Calculations on the reaction BH2* → BH* + H* (decomposition of an adsorbed fragment; the group's H moves to a surface Si atom that is three or more bonds from its site, and its B atom bonds to a surface Si atom that is two bonds from its site) at the two atoms of one dimer (Si-BH2 and Si-H) on Si(001)-(2×1), otherwise clean, 1 subsurface C atom under the site (2.36 nm² slab cell) with HSE06-D3(BJ)//r²SCAN+rVV10 (remark: r2SCAN+rVV10 missed its lab check on barriers; the surface rearranged as it relaxed) yield an activation barrier of 0.93 eV and a reverse barrier of 1.09 eV. With HSE06 on r²SCAN geometries, we obtain for an O atom (bonded to 3 In and 1 Ga; 3.37 Å from the defect) at an O vacancy (charge +2; the missing O was bonded to 3 In and 1 Zn; nearest metals In at 2.4 Å, In at 2.4 Å, In at 2.5 Å, Zn at 2.5 Å and Zn at 3.2 Å) in amorphous In-Ga-Zn-O (In:Ga:Zn = 4:1:1) (remark: such values missed their lab check; a learned potential made the glass) a quadrupole coupling C_Q of ¹⁷O of 2.49 MHz. Calculations on the second transition state in the aqueous cleavage of the Si-N bond of Si(NHSiH3)2(OH)-NHSiH3 (a cluster model of silicon nitride) by water (helped by H2PO4⁻) (3 further explicit waters, etchant at 1 mol/L, associative path; at this point: H transfer) with ωB97M-V/SMD//B3LYP-D4 yield a Si-N Wiberg bond order (bond to the leaving group) of 0.52, an intrinsic atomic orbital charge on the central Si of 1.74 e and an intrinsic atomic orbital charge on the leaving N of -0.95 e. Calculations on tetragonal (P42/nmc) HfO2 with Er on 6.25% of the cation sites and compensating vacancies on 1.56% of the O sites (clamped to the polar phase's (001) plane at 0% biaxial strain, in its own lowest orientation, one quasi-random Hf30Er2O63 cell) with r²SCAN+rVV10 (remark: the tetragonal cell is distorted, and is tetragonal only on average) yield a mean Bader charge of Er of 2.23 e, a mean Bader charge of Hf of 2.73 e and a mean Bader charge of O of -1.37 e. With r²SCAN-D4/SMD//B3LYP-D4, we obtain for HF-induced Si-Br cleavage in Si(SiH3)3-Br (halogen-etched Si cluster model, aqueous) (plus 2 explicit H2O, etchant conc. 1 M, proceeding associatively) (remark: this method missed its lab check; the change with temperature is unreliable) a log10 of the Eyring rate per bond in s⁻¹ (80 °C, 1 mol/L of etchant) of 4.6. With PBEsol on r²SCAN geometries, we obtain for the recoil ejection of SiF from the surface of Si(111), with one Cl on each top Si atom, then modified (Cl replaced by F: 7.8 per nm²) (kick along the outward normal to the group SiF as a whole, which has 3 Si-Si bonds to the surface and whose Si lies 1.61 Å below the highest atom, 1.15 nm² cell at 0 K) (remark: the same calculation in r2SCAN missed its lab check on differences between elements' cohesive energies) a frozen-atom removal energy (to take neutral SiF far away with every atom frozen) of 5.89 eV. Calculations on interstitial H (charge 0; as H on metal; nearest metals Zn at 1.7 Å, Ga at 2.8 Å, Ga at 2.8 Å, Zn at 3.0 Å and Zn at 3.1 Å) in amorphous In-Ga-Zn-O (In:Ga:Zn = 1:3:2) with HSE06 on r²SCAN geometries (remark: not checked against measurements; a learned potential made the glass; the structure isn't a minimum in HSE06; this form is never the stable one in HSE06) yield a standard deviation of the whole ESR pattern from In, Ga and H hyperfine splittings of 19.6 mT, a standard deviation of the whole ESR pattern from In, Ga and H hyperfine splittings (without the nucleus that adds most) of 2.1 mT and a participation ratio of the spin (as a share of a cell of about 170 atoms) of 0.025. With ωB97X-D3(BJ), we obtain for the transition state of the gas-phase abstraction TiCl4 + H → TiCl3 + HCl (doublet path) a Ti-Cl distance (breaking bond) of 2.18 Å, a Ti-Cl Mayer bond order (breaking bond) of 1.06, a H-Cl distance (forming bond) of 1.83 Å and a H-Cl Mayer bond order (forming bond) of 0.24. Calculations on the gas-phase electron-impact dissociative ionization CrO2I2 + e⁻ → I⁺ + CrO2I + 2e⁻ with PBE0-D3(BJ)//ωB97X-D3(BJ) (remark: not checked against measurements; the double hybrid and the other functionals disagree; includes a large, rough spin-orbit shift) yield a thermochemical threshold energy at 0 K of 12.16 eV. Calculations on rock-salt AlN co-doped with 12.5 at.% Ca and 12.5 at.% Zr (cation basis) (cell and ions relaxed to zero stress, single Al36Ca6Zr6N48 SQS cell) with r²SCAN+rVV10 yield a volume per cation site of 19.20 Å³. Calculations on Ti-substituted HfO2 with the tetragonal P42/nmc structure and an Ti cation fraction of 12.5% (cell and ions relaxed to zero stress, single Hf28Ti4O64 SQS cell) with r²SCAN+rVV10 (remark: the tetragonal cell is distorted, and is tetragonal only on average) yield a volume per cation site of 32.93 Å³. Calculations on the gas-phase reaction Mo(CH2CHCHCH2)3 → Mo(CH2CHCHCH2)2 + CH2CHCHCH2 with ωB97M(2)//PBE0-D3(BJ) (remark: not checked against measurements; far from the other functionals; a ground state's spin is unsure) yield a reaction enthalpy at 298 K of 204.7 kJ/mol. With HSE06 on r²SCAN geometries, we obtain for a Ga atom (neighbours O at 1.86, 1.87, 1.87 and 1.88 Å; nearest metal Ga at 3.04 Å; 2.17 Å from the defect) at an O vacancy holding one H (charge 0; as H on metal; the missing O was bonded to 3 Ga; nearest metals Ga at 1.7 Å, Ga at 1.9 Å, Ga at 2.2 Å, In at 3.1 Å and Ga at 3.4 Å) in amorphous In-Ga oxide (In:Ga = 1:5) (remark: not checked against measurements; a learned potential made the glass; this method's Ga and In couplings were 30 to 70% too small in two measured radicals; the isotropic part lacks core polarization; this form is never the stable one in HSE06) an isotropic ⁶⁹Ga hyperfine coupling of 28.1 MHz, a principal ⁶⁹Ga hyperfine value (smallest in size) of 27.6 MHz, a principal ⁶⁹Ga hyperfine value (middle in size) of 28.1 MHz and a principal ⁶⁹Ga hyperfine value (largest in size) of 28.6 MHz. Calculations on W-doped SnO2 (P42/mnm, 3.12% of Sn sites substituted, 8.6×10²⁰ cm⁻³) (periodic dopants in the neutral charge state, lattice vectors of the r2SCAN-relaxed undoped host, spin-orbit effects omitted) with LAK on r²SCAN geometries (remark: not checked against measurements) yield a theoretical mean energy of the majority-spin impurity band in the gap (above the valence band edge) of 1.51 eV, a theoretical bottom of the majority-spin impurity band in the gap (above the valence band edge) of 1.50 eV, a theoretical top of the majority-spin impurity band in the gap (above the valence band edge) of 1.52 eV, a filling of the majority-spin impurity band in the gap of 100 %, a share on W of the majority-spin impurity band in the gap of 70 % and a share on W's neighbors of the majority-spin impurity band in the gap of 9 %. With HSE06 ΔSCF on r²SCAN geometries, we obtain for an O atom (of a hydroxyl; neighbours In at 2.11 Å (which has 5 O), In at 2.12 Å (6 O); H at 0.989 Å; 0.99 Å from the defect) at interstitial H (charge -1; as a hydroxyl; nearest metals Ga at 2.6 Å, In at 2.6 Å, In at 2.6 Å, In at 2.7 Å and In at 3.2 Å) in amorphous indium gallium oxide with an atomic In:Ga ratio of 1:1 (remark: a learned potential made the glass; it may ionize in a larger cell; metals trap two of the electrons, and in HSE06 such forms are almost never as stable as charge +1; without the cell's charged background, about 0.2 eV higher per unit of positive charge) a core-level O 1s binding-energy shift (relative to its element's mean in the defect-free film) of 0.36 eV. Calculations on the decomposition of surface-bound SiF4 to surface-bound SiF3 and fluorine adatom on Ru(0001) with optB88-vdW//rev-vdW-DF2 (remark: the same calculation in rev-vdW-DF2 missed its lab check; DFT didn't follow the whole path) yield an activation barrier from the adsorbed reactant of 0.67 eV and an energy of the transition state relative to the gas-phase reactant of 0.37 eV. With ωB97M-V//ωB97X-D3(BJ), we obtain for gaseous VH3 (name: vanadium trihydride) (remark: not checked against measurements; spin-contaminated) a vertical ionization energy of 9.54 eV. Calculations on the reaction WF6 → WF5* + F* on OH-terminated amorphous HfO2 (6.7 OH nm⁻²) (lateral cell area: 1.19 nm²) with r²SCAN+rVV10 (remark: one patch of a glass that a learned potential made; other bonds change too) yield a Bader charge of the reacting Hf atom at the transition state of 2.75 e, a Bader charge of the reacting O atom at the transition state of -1.12 e, a Bader charge of the reacting W atom at the transition state of 3.40 e and a Bader charge of the reacting F atom at the transition state of -0.76 e. Calculations on the reaction [C2H3O2]* + WCl5 → Cl* + [C2H3O2]WCl4 at a full inhibitor layer of acetic acid (bound by AcOH + NH2* → C2H3O2* + NH3; 4.3 per nm²) on amorphous Si3N4 with 4.3 NH2 and 4.3 NH per nm² (1.16 nm² cell) with r²SCAN+rVV10 (remark: one patch of a glass that a learned potential made; the slab has a lower form) yield a Bader charge of the reacting Si atom at the transition state of 3.21 e, a Bader charge of the reacting O atom at the transition state of -1.29 e, a Bader charge of the reacting W atom at the transition state of 2.23 e and a Bader charge of the reacting Cl atom at the transition state of -0.42 e. With ωB97M-V//r²SCAN+rVV10 with a CCSD(T) cluster correction, we obtain for the reaction O-H* + Ge2H6 → O-GeH3* + GeH4 on methylated amorphous SiO2 as a model for SiOCH, with 2.8 Si–CH3 nm⁻² and 1.4 OH nm⁻² (lateral cell area: 1.45 nm²) (remark: r2SCAN+rVV10 missed its lab check on barriers; one patch of a glass that a learned potential made; the slab may have a lower form) a transition-state energy (relative to the separated reactants) of 1.89 eV. With DFT (r2SCAN), we obtain for substitutional O at the N site in an amorphous Al2O3 stack between TiN(001) electrodes with 5.2 extra O/nm² (4.3 Å deep in the electrode from interface 1, site with 6 Ti nearest neighbours, areal density 8.6×10¹³ cm⁻²) (remark: one site in one model; only its sign was checked against measurements) a shift of the electron barrier (positive if the effective work function rises) of -0.05 eV. With RPBE-D3//r²SCAN+rVV10, we obtain for WF6 on am-Al2O3 with a surface OH concentration of 7.2×10¹⁴ cm⁻² (intact molecule, surface coverage 0.90 nm^-2) (remark: not checked against measurements; one small patch, and a learned potential made the glass; the surface is metastable, as it has a lower form; a bond of the surface opens) an adsorption energy (negative if bound) of -0.85 eV. Calculations on a short-circuited W(110)/wurtzite AlN(0001)/W(110) capacitor (MFM stack with abrupt interfaces, single-domain FE of 6 cation layers, BCC tungsten strained to the FE lattice) with r²SCAN+rVV10 (remark: not checked against measurements; the film is so thin that its interfaces distort its middle) yield an out-of-plane polarization in the film's middle as a share of the bulk's of 102 %. With HISS, we obtain for interstitial H near the interface of Al2O3 on As-terminated In0.5Ga0.5As(001) (In0.5Ga0.5As side, 1.2 Å from interface 2, where Al2O3 meets the lower As-terminated (001) surface of In0.5Ga0.5As, binds to 1 As in charge state +1 and to 1 As in charge state -1) (remark: one site in one model; one charge is only metastable; the same calculation in HSE06 missed its lab check) a transition level above valence band of In0.5Ga0.5As (+1/0) of 1.16 eV. Calculations on the gas-phase silylation Rh(C2H4)2Cp + SiH4 → Rh(C2H4)2(SiH3) + CpH with PW6B95-D3(BJ)//ωB97X-D3(BJ) (remark: not checked against measurements; a lower saddle may exist) yield a transition-state enthalpy at 298 K (relative to the separated reactants, singlet path, step 1 of 2) of 131.6 kJ/mol. With optB88-vdW//rev-vdW-DF2, we obtain for the reaction Si2H6* → 2 SiH3* on Ni/Si-terminated NiSi(111) precovered with 2.6 Si per nm² (1.16 nm² cell) (remark: the same calculation in rev-vdW-DF2 missed its lab check on clean surfaces' barriers) an activation barrier from the adsorbed reactant of 0.86 eV, a reverse activation barrier from the separately adsorbed products of 1.80 eV and an energy of the transition state relative to the gas-phase reactant of 0.38 eV. Calculations on the decomposition of surface-bound CH2CHCH2 to surface-bound CH2CHCH and hydrogen adatom on Rh(111) with harmonic transition-state theory on optB88-vdW//rev-vdW-DF2 (remark: the same calculation in rev-vdW-DF2 missed its lab check on barriers) yield a log10 of the forward rate constant in s⁻¹ (200 °C) of 6.9, a log10 of the forward rate constant in s⁻¹ (300 °C) of 7.9, a log10 of the forward rate constant in s⁻¹ (400 °C) of 8.6 and a log10 of the backward rate constant in s⁻¹ (300 °C, per site at unit coverages) of 8.7. With TASK, we obtain for an O vacancy near the interface of amorphous ZrO2 on amorphous Al2O3 (5.6 Å into the amorphous ZrO2 from interface 2, at a site bonded to 3 Zr) (remark: one site in one model; a nearby site is lower; a lower state of another sort isn't counted; the defect moves or rebonds away from this site; includes a wider rearrangement of the stack; not converged with the cell's size; a lower structure may be missing; the same calculation in HSE06 missed its lab check) an effective correlation energy U (charge +1) of 0.64 eV. Calculations on an O atom (bonded to 3 In and 1 Zn; 3.38 Å from the defect) at interstitial H (charge -1; as a hydroxyl; nearest metals Ga at 2.3 Å, Zn at 2.4 Å, Zn at 2.5 Å, Ga at 2.6 Å and In at 2.8 Å) in amorphous In-Ga-Zn oxide (In:Ga:Zn = 1:1:2) with DFT (r2SCAN) (remark: such values missed their lab check; a learned potential made the glass; metals trap two of the electrons, and in HSE06 such forms are almost never as stable as charge +1; includes a lasting rearrangement of the glass) yield a quadrupole coupling C_Q of ¹⁷O of -1.41 MHz and a field-gradient asymmetry η of 0.52. With r²SCAN+rVV10, we obtain for a 3-atom W cluster on TiN(111), with a full layer of O in the places of the next N, and H on one O in three (unreacted with the surface) (remark: this method missed its lab check; rests on an intact structure that is metastable against reacting with the surface; an idealized termination; the flat form isn't level) an energy of the heaped or upright form less the flat-lying form of -0.01 eV. Calculations on gaseous Nb(NtBu) (name: (tert-butylimido)niobium) with CCSD(T)//ωB97X-D3(BJ) (remark: not checked against measurements; spin-contaminated) yield a vertical electron affinity of 0.99 eV, an adiabatic electron affinity of 1.05 eV and an anion vertical detachment energy of 1.04 eV. Calculations on (Ca, Hf) co-doped layered hexagonal GaN with 8.33% Ca and 8.33% Hf on the cation sites, layers held flat (cell and ions relaxed to zero stress, single Ga40Ca4Hf4N48 SQS cell) with r²SCAN+rVV10 yield an effective coordination number of N of 3.7 and a mean bond length of N of 1.990 Å.